{"compound": "Cr2Hf2VReO16", "space_group": "P-1", "method": "r2SCAN+rVV10", "ρ_calc [g cm⁻³]": 4.56, "decomposition energy ΔE_d (compound minus competing phases) [meV/atom]": 19, "cohesive energy per atom [eV atom⁻¹]": 6.01}
{"compound": "TiTaNbC3", "space_group": "Imm2", "method": "DFT-r2SCAN", "ρ_calc [g cm⁻³]": 9.12, "decomposition energy ΔE_d (compound minus competing phases) [meV/atom]": 1, "cohesive energy per atom [eV atom⁻¹]": 7.78, "electronic density of states at the Fermi level N(E_F) [per eV per atom]": 0.31}
{"compound": "LiPd₂O₄", "space_group": "I4₁/amd, no. 141", "method": "DFT-r2SCAN", "ρ_calc [g cm⁻³]": 5.90, "decomposition energy ΔE_d (compound minus competing phases) [meV/atom]": 71, "cohesive energy per atom [eV atom⁻¹]": 3.87, "electronic density of states at the Fermi level N(E_F) [per eV per atom]": 0.47}
{"compound": "Sc₆Pd₁₆Al₇", "space_group": "Fm3̄m, no. 225", "method": "DFT-r2SCAN", "ρ_calc [g cm⁻³]": 7.64, "decomposition energy ΔE_d (compound minus competing phases) [meV/atom]": 21, "cohesive energy per atom [eV atom⁻¹]": 4.90, "electronic density of states at the Fermi level N(E_F) [per eV per atom]": 0.56}
{"compound": "Ba2As", "space_group": "R3m", "method": "r2SCAN+rVV10", "ρ_calc [g cm⁻³]": 3.90, "decomposition energy ΔE_d (compound minus competing phases) [meV/atom]": 179, "cohesive energy per atom [eV atom⁻¹]": 3.47, "electronic density of states at the Fermi level N(E_F) [per eV per atom]": 0.34}
{"compound": "ScB₃O₆", "space_group": "P6₃/m, no. 176", "method": "DFT-r2SCAN", "ρ_calc [g cm⁻³]": 2.23, "decomposition energy ΔE_d (compound minus competing phases) [meV/atom]": 68, "cohesive energy per atom [eV atom⁻¹]": 6.81}
{"compound": "InAlO₃", "space_group": "C2/m, no. 12", "method": "DFT-r2SCAN", "ρ_calc [g cm⁻³]": 5.35, "decomposition energy ΔE_d (compound minus competing phases) [meV/atom]": 37, "cohesive energy per atom [eV atom⁻¹]": 5.45}
{"compound": "Ac₃GeS₂", "space_group": "Immm, no. 71", "method": "DFT-r2SCAN", "ρ_calc [g cm⁻³]": 7.33, "decomposition energy ΔE_d (compound minus competing phases) [meV/atom]": -10, "cohesive energy per atom [eV atom⁻¹]": 5.31, "electronic density of states at the Fermi level N(E_F) [per eV per atom]": 0.30}
{"compound": "Cs₂CuGaAs₂", "space_group": "P4₂/m, no. 84", "method": "r2SCAN+rVV10", "ρ_calc [g cm⁻³]": 4.92, "decomposition energy ΔE_d (compound minus competing phases) [meV/atom]": 67, "cohesive energy per atom [eV atom⁻¹]": 2.96}
{"compound": "VMo", "space_group": "Pm-3m", "method": "DFT-PBEsol", "ρ_calc [g cm⁻³]": 8.71, "decomposition energy ΔE_d (compound minus competing phases) [meV/atom]": -1, "electronic density of states at the Fermi level N(E_F) [per eV per atom]": 0.61}
{"compound": "PbLa₂O₄", "space_group": "Fd3̄m, no. 227", "method": "DFT-r2SCAN", "ρ_calc [g cm⁻³]": 6.60, "decomposition energy ΔE_d (compound minus competing phases) [meV/atom]": 160, "cohesive energy per atom [eV atom⁻¹]": 5.98}
{"compound": "Li₉Ti₂₀N₃₀", "space_group": "C2, no. 5", "method": "DFT-r2SCAN", "ρ_calc [g cm⁻³]": 4.26, "decomposition energy ΔE_d (compound minus competing phases) [meV/atom]": 82, "cohesive energy per atom [eV atom⁻¹]": 5.80}